[PBEsol] SrAu2Ag2 intermetallic in I4/mmm, #139, (100) surface plane, 6.2 Å thin film: calculated electronic band gap = 0.00 eV